First-principles data

Co3Ni12Ga (space group #123)
functional: DFT-r2SCAN
mean net atomic charge of Co from Bader analysis: 0.24 e
mean net atomic charge of Ni from Bader analysis: -0.10 e
mean net atomic charge of Ga from Bader analysis: 0.43 e

Mn3(P2O7)2 (space group P-1)
functional: r2SCAN+U
mean net atomic charge of Mn from Bader analysis: 1.82 e
mean net atomic charge of P from Bader analysis: 3.88 e
mean net atomic charge of O from Bader analysis: -1.50 e

Ni6Ge5 (space group #12)
functional: DFT-r2SCAN
mean net atomic charge of Ni from Bader analysis: -0.12 e
mean net atomic charge of Ge from Bader analysis: 0.14 e

Ra2LuPuO6 (space group Fm-3m)
functional: r2SCAN+U
mean net atomic charge of Ra from Bader analysis: 1.61 e
mean net atomic charge of Lu from Bader analysis: 2.18 e
mean net atomic charge of Pu from Bader analysis: 2.56 e
mean net atomic charge of O from Bader analysis: -1.33 e

FeGaCm3S7 (space group P63)
functional: DFT-r2SCAN
mean net atomic charge of Fe from Bader analysis: 1.07 e
mean net atomic charge of Ga from Bader analysis: 1.32 e
Bader partial charge averaged over Cm sites: 1.89 e
mean net atomic charge of S from Bader analysis: -1.15 e

BaSrGa2Ge2 (space group #194)
functional: DFT-r2SCAN
mean net atomic charge of Ba from Bader analysis: 1.20 e
mean net atomic charge of Sr from Bader analysis: 1.35 e
mean net atomic charge of Ga from Bader analysis: -0.33 e
mean net atomic charge of Ge from Bader analysis: -0.95 e

NaPdPb (space group #69)
functional: DFT-r2SCAN
mean net atomic charge of Na from Bader analysis: 0.79 e
mean net atomic charge of Pd from Bader analysis: -0.71 e
mean net atomic charge of Pb from Bader analysis: -0.08 e

HfZrSi2O8 (space group I-4m2)
functional: DFT-r2SCAN
mean net atomic charge of Hf from Bader analysis: 2.81 e
mean net atomic charge of Zr from Bader analysis: 2.77 e
mean net atomic charge of Si from Bader analysis: 3.32 e
mean net atomic charge of O from Bader analysis: -1.53 e

2H-WS2 (space group P63/mmc)
functional: r2SCAN+rVV10
mean net atomic charge of W from Bader analysis: 1.45 e
mean net atomic charge of S from Bader analysis: -0.73 e

DyPdGe (space group Imm2)
functional: DFT-r2SCAN
mean net atomic charge of Dy from Bader analysis: 1.63 e
mean net atomic charge of Pd from Bader analysis: -0.99 e
mean net atomic charge of Ge from Bader analysis: -0.64 e

Y2AgAu (space group #123)
functional: DFT-r2SCAN
mean net atomic charge of Y from Bader analysis: 1.67 e
mean net atomic charge of Ag from Bader analysis: -1.43 e
mean net atomic charge of Au from Bader analysis: -1.90 e

Ag4Mn3O8 (space group R32)
functional: r2SCAN+U
mean net atomic charge of Ag from Bader analysis: 0.65 e
mean net atomic charge of Mn from Bader analysis: 1.98 e
mean net atomic charge of O from Bader analysis: -1.07 e